1. orthorhombic ScSe5 (#63): HSE06+D3(BJ) density of states N(E) averaged over approximately EF ± 0.4 eV 0.221 states/eV per atom